Calculated properties

Q: What does r²SCAN+rVV10 give for a CuInP2S6-type monolayer of AgBiP2Se6 in its polar form (the polar form is taken with its dipole pointing up, doped by two symmetric gates, carriers at 300 K, atoms held fixed) (remark: not checked against measurements; rough if the carriers fill a light pocket)?
A: The height of the Fermi level above the top of the valence band at 10×10¹³ holes per square centimeter is -20 meV, the height of the Fermi level above the top of the valence band at 3×10¹³ holes per square centimeter is 26 meV, the height of the Fermi level above the top of the valence band at 1×10¹³ holes per square centimeter is 58 meV, the Fermi level position with respect to the CBM for 1×10¹³ electrons/cm² is 6 meV and the Fermi level position with respect to the CBM for 3×10¹³ electrons/cm² is 57 meV.